hybrid DFT (HSE06) run on monoclinic ScTbNa2Se4 (#10) (remark: 4f levels left out) finished: calculated minimum direct energy gap = 2.37 eV
hybrid DFT (HSE06) run on monoclinic LaTl3Cl6 (#14) finished: calculated minimum direct energy gap = 4.87 eV, calculated SOC-corrected band gap = 4.52 eV, calculated spin-orbit-corrected direct band-gap energy = 4.58 eV
GW (G0W0 from r2SCAN) run on cubic Zn4Se3S (#215) finished: calculated minimum direct energy gap = 2.89 eV, quasiparticle residue at the top of the valence band = 0.78, quasiparticle weight at the conduction band minimum = 0.81, calculated SOC-corrected band gap = 2.79 eV, calculated spin-orbit-corrected direct band-gap energy = 2.79 eV
r2SCAN+U+rVV10 run on CsHgVCl6 (C2) finished: calculated minimum direct energy gap = 1.58 eV, calculated SOC-corrected band gap = 1.57 eV